Computed values

| Compound | Space group | Theory | Mean electron effective mass [m_e] |
|---|---|---|---|
| scandium orthoniobate (ScNbO₄) | C2/m | r2SCAN meta-GGA | 1.10 |
| Sr₃BiP | Pnma | r2SCAN+rVV10 | 0.17 |
| Cu₂HgSnTe₂S₂ | C2 | HSE06 + spin-orbit coupling | 0.10 |
| C₁₇H₁₇BrO₃ | P1̄ | r2SCAN+rVV10 | 6.40 |
| ordered KIn₀.₅Ga₀.₅F₃ | R3̄ | r2SCAN meta-GGA | 1.10 |
| langbeinite-type Cs₂Ca₂Be₃F₁₂ | - | r2SCAN meta-GGA | 0.56 |
| K2Ni2ZrS4 | P-1 | r2SCAN meta-GGA | 0.59 |
| K2AuInCl6 | P1 | r2SCAN+rVV10 | 0.65 |